According to transition-state theory with Eckart tunneling on PW6B95-D3(BJ)//ωB97X-D3(BJ), the gas-phase protolysis TaH3Cp2 + HCl → TaH3CpCl + CpH (remark: the same calculation in ωB97M-V missed its lab check on rates) has a log10 k_HPL at 100 °C (k in cm³/molecule/s) of -34.9, a log10 k_HPL at 200 °C (k in cm³/molecule/s) of -30.2, a log10 k_HPL at 300 °C (k in cm³/molecule/s) of -27.1 and a log10 k_HPL at 400 °C (k in cm³/molecule/s) of -25.0. At the DFT-PBEsol level, the band of the Ti-Cl stretch of Cl bonded to Ti (one mode per cell) at the reacting site before the step TiCl3* → TiCl2* + Cl* (earlier: TiCl4 dissociates at its bond to Cl) on adsorbate-free Ru(0001) (cell area 1.0 nm²) (remark: such values missed their lab check in r2SCAN+rVV10) shows a harm. freq. of 444 cm^-1. According to LAK on r2SCAN geometries, a Ga atom (bonded to 4 O; 3.36 Å from the defect) at an O vacancy holding one H (charge -1; as H on metal; the missing O was bonded to 1 In, 1 Ga and 1 Zn; nearest metals Zn at 1.7 Å, In at 2.0 Å, Ga at 2.6 Å, Ga at 3.4 Å and Ga at 3.6 Å) in InGaZnO4 (amorphous, quench rate = 3 K/ps) (remark: such values missed their lab check; a learned potential made the glass; metals trap two of the electrons, and in HSE06 such forms are almost never as stable as charge +1) has a C_Q(⁷¹Ga) of 18.7 MHz. At the DFT-HSE06 level, a silver dopant on a zirconium site in HZO (P-1) (atomically ordered alloy) shows a shortest Ag–O bond length, q = -3 of 2.26 Å and an Ag displacement from the ideal lattice site, charge state -3 of 0.10 Å. At the rev-vdW-DF2 level, N2O on Rh(111) with 9.9 preadsorbed CO per nm² (surface cell area 1.01 nm²) (remark: this method missed its lab check on clean surfaces) shows an adsorption energy, with more negative values meaning stronger binding of -0.54 eV and a coverage-induced change in adsorption energy from the clean surface (positive if weaker) of 0.06 eV. At the HSE06 + one-dimensional multiphonon theory level, an oxygen dopant on a nitrogen site paired with a hydrogen interstitial in beta-silicon nitride (N site surrounded by 3 Si atoms averaging 1.74 Å away, m_tot(q = -2) = 0 μB, m_tot(q = -3) = 1 μB, q = -2 not in its ground-state configuration) (remark: it has rearranged away from the named sites; one charge is never the lowest (negative U); the pair isn't bound at some charges; the repulsion is overstated; such values missed their lab check badly, and real capture can be far faster) shows an electron capture cross-section σ_n at 300 K via direct multiphonon emission, defect charge q = -2 before capture of 4.3e-24 cm², an electron capture cross-section σ_n at 450 K via direct multiphonon emission, defect charge q = -2 before capture of 1.7e-22 cm², a direct multiphonon electron capture coefficient at 300 K for the defect in charge state -2 of 5.9e-17 cm³/s and an E_σ for electron capture near 300 K, initial charge state q = -2 of 0.26 eV. According to r2SCAN+rVV10, the reaction O-H* + O-SiHMe(OEt)* → (O)2SiHMe* + EtOH (later ligand exchange; following O-H* + SiHMe(OEt)2 → O-SiHMe(OEt)* + EtOH; the grafted Si is bonded to one O of the surface) on a-SiO2 (4.1 OH/nm²) (1.45 nm² supercell) (remark: one patch of a glass that a learned potential made; the reference surface relaxed to a lower form) has a zero-point-energy contribution to the activation barrier of -0.07 eV and a ZPVE correction to the reaction energy to the separated products of 0.00 eV. At the DFT-HSE06 level, interstitial H near the interface of Si2N2O on Si(001) (0.1 Å into the amorphous Si2N2O from interface 2, bonded to 1 N at charge +1, bonded to 1 Si at charge -1) (remark: one site in one model; this method missed its lab check) shows an isotropic Si-29 hyperfine coupling constant of the atom with the largest spin density, charge state 0 of -216.0 MHz. According to DFT-PBEsol, the band of the bend of OH bonded to Hf (one mode per cell) at the reacting site before the step O-H* + MoOCl4 → O-MoOCl3* + HCl on hydroxylated monoclinic HfO2(-111), with 2.3 terminal OH and 2.3 bridging OH per nm² (1.3 nm² cell) (remark: not checked against measurements; other bonds also changed, which the equation doesn't show) has an absolute IR intensity A per cell (E-field perpendicular to the surface) of 16 km/mol. According to r2SCAN-D4/SMD//B3LYP-D4, the Si(CH2OH)(OH)2-OSiH3 cluster (modelling a low-k film or a silane monolayer) undergoing H3O⁺-assisted hydrolysis of its Si-O bond in water (plus 3 explicit H2O, etchant conc. 1 M, proceeding associatively) (remark: this method missed its lab check; in ωB97M-V/SMD it lies below a neighboring minimum, so is no barrier from that side; probably too high, as the hydronium must stay beside the bond) has a Gibbs free energy of the first transition state (Si-O bond formation and 2 H transfers) relative to the separated reactants at 25 °C of 71.2 kJ mol⁻¹ and a free-energy change from the separated reactants to the second transition state (Si–O bond scission accompanied by hydrogen transfer) at 25 °C of 69.7 kJ mol⁻¹. According to RPBE//r2SCAN+rVV10, the reaction O-H* + CoCp(CO)2 → O-Co(CO)2* + CpH (first ligand exchange) on hydroxyl-covered α-Al2O3(0001) surface bearing 15.3 bridging OH groups nm⁻² (1.37 nm² surface cell) (remark: not checked against measurements; other bonds change too) has a reaction energy from separated reactants to separated products of 1.15 eV. According to ωB97M-V//ωB97X-D3(BJ), the gas-phase conversion of Sn(CH3)2I2 to Sn(CH3)I3 via protonolysis by HI with release of CH4 (remark: this method missed its lab check on activation energies) has an activation enthalpy at 298 K relative to the separated reactants on the singlet surface of 117.6 kJ mol⁻¹. According to DFT-r2SCAN, an In atom (bonded to 6 O; to 5 O without the defect; 2.61 Å from the defect) at interstitial H (charge -1; as a hydroxyl; nearest metals Ga at 2.3 Å, Zn at 2.5 Å, In at 2.6 Å, Ga at 3.1 Å and In at 3.1 Å) in a-InGaZnO (In:Ga:Zn = 2:3:1) (remark: such values missed their lab check, which had only other elements; a learned potential made the glass; metals trap two of the electrons, and in HSE06 such forms are almost never as stable as charge +1; includes a lasting rearrangement of the glass) has a ¹¹⁵In nuclear quadrupole coupling constant (C_Q) of -315 MHz and a quadrupole asymmetry parameter η of 0.64. According to HISS, an indium dopant on a gallium site paired with the gallium vacancy in alpha-gallium nitride (overall spin moment 2 μB when the defect charge is +1, 3 μB when it is 0) (remark: the same atoms are lower as another defect; may be a broken-symmetry spin state; the spin is unsure; the carrier's state changes on the way, so the curve is extrapolated; the carrier changes its orbital on the way; such barriers missed their lab check, and real ones can be far lower) has a Marcus electron-capture barrier, q = +1 of 1.91 eV. According to DFT-r2SCAN, complex of one oxygen vacancy and 2 hydrogen atoms near the a-HfO2/a-SiO2 interface (depth in a-HfO2 = 1.2 Å, relative to interface 1) (remark: one site in one model; a nearby site is lower; a lower state of another sort isn't counted; not checked against measurements) has an energy required to remove 2 H as free atoms, with the charge staying at +1 of 4.49 eV. According to r2SCAN ΔSCF, a Zn atom (neighbours O at 1.97, 2.00 and 2.08 Å; H at 1.66 Å; nearest metal Zn at 3.00 Å; 1.66 Å from the defect) at an O vacancy holding one H (charge -1; as H on metal; the missing O was bonded to 1 In, 1 Ga and 2 Zn; nearest metals Ga at 1.5 Å, Zn at 1.9 Å, In at 2.0 Å, Zn at 2.7 Å and Zn at 2.8 Å) in a-InGaZnO (In:Ga:Zn = 5:1:6) (remark: not checked against measurements; a learned potential made the glass; it may ionize in a larger cell; metals trap two of the electrons, and in HSE06 such forms are almost never as stable as charge +1; without the cell's charged background, about 0.2 eV higher per unit of positive charge) has a Zn 2p core-level shift (CLS) from the mean Zn binding energy in the pristine film of 0.10 eV. At the ωB97M-V//ωB97X-D3(BJ) level, gaseous Co(CO)(NO)(NMe3) (name: carbonyl(nitrosyl)(trimethylamine)cobalt) (remark: not checked against measurements; spin-contaminated) shows a vertical ionisation energy (VIE) of 6.61 eV, an adiabatic ionization energy of 6.31 eV, an adiabatic electron affinity E_ea of 0.42 eV and a vertical detachment energy of the anion of 0.80 eV. At the ωB97M-V/SMD//B3LYP-D4 with no outer waters level, the aqueous equilibrium [Zn(H2O)6]²⁺ + C5H10NO2S⁻ ⇌ [Zn(C5H10NO2S)(H2O)3]⁺ + 3 H2O (ligand, in any protonation state: L-methioninate) (remark: this method missed its lab check; the method's mean absolute error on like measurements is 9.3 log units) shows a log K for binding at 25 °C of 14.3 and a Δ_rG° at 25 °C of -81.7 kJ mol⁻¹. According to DFT-HSE06, a nitrogen dopant on an oxygen site paired with a tin dopant on an indium site in bixbyite indium(III) oxide (most stable configuration of each charge state) (remark: the supercell may bias an open shell's anisotropy; not checked against measurements) has a lowest eigenvalue of the elastic dipole tensor in charge state +1, with the Fermi level at the VBM (positive for lattice expansion) of -1.2 eV, an intermediate principal value of the elastic dipole tensor (positive = expansive) for charge state +1, Fermi level at the VBM of 0.2 eV and a largest eigenvalue of the defect force-dipole tensor at charge +1, with the Fermi level at the valence band edge (positive when the defect expands the lattice) of 2.0 eV. According to DFT-HSE06, O-vacancy defect near the interface between Al2O3 and Si(001) (2.8 Å into the amorphous Al2O3 from interface 1, the upper (001) face of Si against Al2O3, total charge +1, reaction: H in the O vacancy → the vacancy + H on a nearby anion) (remark: one path at one site in one model; not checked against measurements) has a ΔE‡ (forward) of 3.26 eV, a backward barrier of 0.82 eV and an energy of reaction (final minus initial state) of 2.44 eV. According to optB88-vdW//rev-vdW-DF2, an adlayer of atomic Cu on Al/Cu-terminated θ-CuAl2(101) (surface cell area 1.41 nm²) (remark: not checked against measurements; the surface itself rearranges; lies above a mixture of thinner and denser layers in rev-vdW-DF2) has an average formation energy per adsorbate at a coverage of 4.3 nm⁻², relative to bulk Cu of -0.04 eV. According to DD-PBE0 + transition-state theory with r2SCAN prefactors, interstitial fluorine in amorphous indium gallium zinc oxide (In:Ga:Zn = 4:1:1) (site-averaged) (remark: a learned potential made the glass; not checked against measurements; a lower hop is often missed; one hop doesn't show how mobile it is) has a log10 of the lowest-barrier hop rate per second, charge -1, F moving to another site, at 100 °C of -0.4, a log10 of the lowest-barrier hop rate per second, charge -1, F moving to another site, at 250 °C of 3.4 and a log10 of the lowest-barrier hop rate per second, charge -1, F moving to another site, at 400 °C of 5.5. According to PBEsol with a finer k-mesh on r2SCAN+rVV10 geometries, the Mo(110)/wz-Al0.67Sc0.33N(0001)/Mo(110) heterostructure under short-circuit conditions (8 cation planes thick, ordered alloy with zigzag chains of the rarer cation, bcc Mo strained to fit the film, abrupt single-domain model, with Ta in place of the metal of the electrode's first plane at its top interface, at the bottom electrode) (remark: the same calculation in r2SCAN+rVV10 missed its lab check; includes any change in the interface's bonding) has a change in electron Schottky barrier height on polarization reversal (P away from minus toward the electrode) of -0.38 eV. At the LC-ωPBE-D3(BJ)/SMD//B3LYP-D4 level, H3O⁺-mediated Si–O bond hydrolysis in Si(GeH3)3–OH (SiGe cluster model) in aqueous solution (plus 3 explicit H2O, etchant conc. 1 M, proceeding associatively) (remark: this method missed its lab check; in ωB97M-V/SMD it lies below a neighboring minimum, so is no barrier from that side; probably too high, as the hydronium must stay beside the bond) shows a Gibbs energy of activation for TS1 measured from the separated reactants (Si-O formation and H transfer, 25 °C) of 58.2 kJ mol⁻¹ and a free-energy change from the separated reactants to the second transition state (Si–O bond scission accompanied by hydrogen transfer) at 25 °C of 59.3 kJ mol⁻¹.